First-principles data

## HCOOH* dissociation to HCOO* and H* on the PhEt-covered Mo(321) surface (1.2 PhEt/nm²), 1.67 nm² cell, PhEt: ethylbenzene
rev-vdW-DF2 results
O-H bond length in the transition state (breaking bond): 1.32 Å
transition-state imaginary-mode wavenumber with immobile slab atoms, sign dropped: 1369 cm^-1
Bader charge on the adsorbate in the transition state (net): -1.08 e
zero-point energy contribution to the forward activation barrier: -0.18 eV